## MgRh2BiO6 [R3], C dopant on an O site (3-fold site), sublattice concentration 1/24
DFT-HSE06 results
remark: doubtful: the cells may differ in a second way, such as a distortion that only some of them made, so their differences needn't come from the stated change
density of electronic states g(E) within roughly 0.4 eV on either side of the Fermi level: 0.090 states/eV per atom

## NbWSi2C4 [P3m1], neutral Si vacancy (site 1 of 2), 32-atom cell
r2SCAN+SOC results
density of electronic states g(E) within roughly 0.4 eV on either side of the Fermi level: 0.386 states/eV per atom

## Hf3Co2Cu [P4/mmm], Fe dopant on a Cu site, sublattice concentration 1/4
DFT-r2SCAN results
density of electronic states g(E) within roughly 0.4 eV on either side of the Fermi level: 0.555 states/eV per atom
spin polarisation near the Fermi level: 24.92 %
net spin magnetic moment per cell: 6.805 μ_B
highest spin moment of any atom: 1.529 μ_B

## IrCoGe4 [P4/mmm], In dopant on an Ir site, sublattice concentration 1/4
DFT-r2SCAN results
density of electronic states g(E) within roughly 0.4 eV on either side of the Fermi level: 0.364 states/eV per atom

## VW5Mo6 [Immm]
rMS-RPBEl results
density of electronic states g(E) within roughly 0.4 eV on either side of the Fermi level: 0.485 states/eV per atom

## rutile VO2, Sn dopant on a vanadium site, sublattice concentration 1/8
vdW-DF-cx results
density of electronic states g(E) within roughly 0.4 eV on either side of the Fermi level: 0.475 states/eV per atom
spin polarisation near the Fermi level: 77.00 %
net spin magnetic moment per cell: 6.972 μ_B
highest spin moment of any atom: 1.243 μ_B

## CuGeAsTe [R3m], neutral Ge vacancy, 28-atom cell
PBEsol+D3(BJ) results
density of electronic states g(E) within roughly 0.4 eV on either side of the Fermi level: 0.372 states/eV per atom

## V3Fe [Pm-3n]
DFT (LDA) results
density of electronic states g(E) within roughly 0.4 eV on either side of the Fermi level: 0.890 states/eV per atom

## Ti2PdSiGe [Pmc2_1]
DFT-r2SCAN results
density of electronic states g(E) within roughly 0.4 eV on either side of the Fermi level: 0.579 states/eV per atom
Voigt–Reuss–Hill shear modulus: 90.44 GPa
VRH Young's modulus: 227.8 GPa
alloy formation enthalpy from the P4/mbm parent compounds Ti2PdSi2 and Ti2PdGe2: 1.697 meV/atom
ν_VRH: 0.259
polycrystalline P-wave velocity: 6.489 km s⁻¹

## LaRh2GaGe [I4mm]
DFT-HSE06 results
density of electronic states g(E) within roughly 0.4 eV on either side of the Fermi level: 0.382 states/eV per atom

## B1 HfN, As dopant on a N site, sublattice concentration 1/27
DFT-HSE06 results
density of electronic states g(E) within roughly 0.4 eV on either side of the Fermi level: 0.256 states/eV per atom

## Sc8FeCu2 [C2/m], neutral antisite Fe on the Cu sublattice, supercell of 33 atoms
DFT (LDA) results
density of electronic states g(E) within roughly 0.4 eV on either side of the Fermi level: 0.950 states/eV per atom

## Y6Ge2Se3S [P-1], neutral Y vacancy (next to 3 Ge and 3 Se), supercell of 36 atoms
r2SCAN+SOC results
density of electronic states g(E) within roughly 0.4 eV on either side of the Fermi level: 0.241 states/eV per atom

## 1T-SiTe2, Ru dopant on a Si site, sublattice concentration 1/9
DFT-r2SCAN results
density of electronic states g(E) within roughly 0.4 eV on either side of the Fermi level: 0.487 states/eV per atom

## TaW5Mo2 [I4/mmm]
MS-PBEl results
density of electronic states g(E) within roughly 0.4 eV on either side of the Fermi level: 0.432 states/eV per atom

## GeSiC [Cm]
BEEF-vdW results
density of electronic states g(E) within roughly 0.4 eV on either side of the Fermi level: 0.107 states/eV per atom

## 2H-NbS2 [P63/mmc], I substituting for S, 1 in 16
DFT-HSE06 results
remark: doubtful: the cells may differ in a second way, such as a distortion that only some of them made, so their differences needn't come from the stated change
density of electronic states g(E) within roughly 0.4 eV on either side of the Fermi level: 0.391 states/eV per atom

## Ca3Pt4Zn7 [P-1], Mg dopant on a Zn site (next to 3 Pt and 5 Zn), sublattice concentration 1/14
vdW-DF2 results
density of electronic states g(E) within roughly 0.4 eV on either side of the Fermi level: 0.382 states/eV per atom

## Ti3Co2Cu3 [P-62m], Au substituting for Cu, 1 in 9
r2SCAN+SOC results
density of electronic states g(E) within roughly 0.4 eV on either side of the Fermi level: 0.623 states/eV per atom

## Mo3MnRu2 [P4/mmm]
r2SCAN+rVV10 results
density of electronic states g(E) within roughly 0.4 eV on either side of the Fermi level: 0.843 states/eV per atom
spin polarisation near the Fermi level: 0.29 %
highest spin moment of any atom: 3.427 μ_B

## Pd5HgP [P4/mmm], Zn dopant on a Hg site, sublattice concentration 1/4
optB88-vdW results
density of electronic states g(E) within roughly 0.4 eV on either side of the Fermi level: 0.424 states/eV per atom

## SrMg2Sn4 [P-1], neutral Sr vacancy, 28-atom cell
mTASK results
density of electronic states g(E) within roughly 0.4 eV on either side of the Fermi level: 0.277 states/eV per atom

## Zr5Te6 [P-3m1]
rev-vdW-DF2 results
density of electronic states g(E) within roughly 0.4 eV on either side of the Fermi level: 0.621 states/eV per atom

## Li2ZnSi [P-3m1]
DFT-PBEsol results
density of electronic states g(E) within roughly 0.4 eV on either side of the Fermi level: 0.082 states/eV per atom

## ScCo2ZnGe2 [P-3m1], Mg dopant on a Zn site, sublattice concentration 1/6
DFT-r2SCAN results
density of electronic states g(E) within roughly 0.4 eV on either side of the Fermi level: 0.618 states/eV per atom

## Hf6Zr2CN7 [Pmmm], neutral Zr vacancy (next to 2 C and 4 N), supercell of 32 atoms
DFT (LDA) results
density of electronic states g(E) within roughly 0.4 eV on either side of the Fermi level: 0.239 states/eV per atom

## W3SnS4Se4 [Pm]
HISS results
density of electronic states g(E) within roughly 0.4 eV on either side of the Fermi level: 0.149 states/eV per atom

## Mg2PdGa3 [P6_3/mmc], Al dopant on a Ga site, sublattice concentration 1/18
DFT-PBEsol results
density of electronic states g(E) within roughly 0.4 eV on either side of the Fermi level: 0.272 states/eV per atom

## κ-Zr9Mo4O3, S dopant on an O site, sublattice concentration 1/6
HISS results
density of electronic states g(E) within roughly 0.4 eV on either side of the Fermi level: 0.436 states/eV per atom

## V3Mn4Ga [Pmmm], Hg dopant on a Ga site, sublattice concentration 1/4
DFT-PBEsol results
remark: doubtful
density of electronic states g(E) within roughly 0.4 eV on either side of the Fermi level: 0.676 states/eV per atom
spin polarisation near the Fermi level: -37.66 %
net spin magnetic moment per cell: 7.766 μ_B
highest spin moment of any atom: 1.064 μ_B

## Si5C [P-3m1], neutral C vacancy, supercell of 36 atoms
DFT-HSE06 results
density of electronic states g(E) within roughly 0.4 eV on either side of the Fermi level: 0.101 states/eV per atom

## NbGe2 [P3_212], Zr dopant on a Nb site, sublattice concentration 1/9
DFT-HSE06 results
density of electronic states g(E) within roughly 0.4 eV on either side of the Fermi level: 0.277 states/eV per atom